Simulation summary

r2SCAN meta-GGA gives an additional atom of copper in hafnium diboride (P6/mmm, No. 191) (having taken the site of one B, which it pushed off) an atomic magnetic moment of copper of 0 Bohr magnetons, a relaxation volume of 21.5 Å^3 and a closest Cu-B contact of 1.98 angstrom.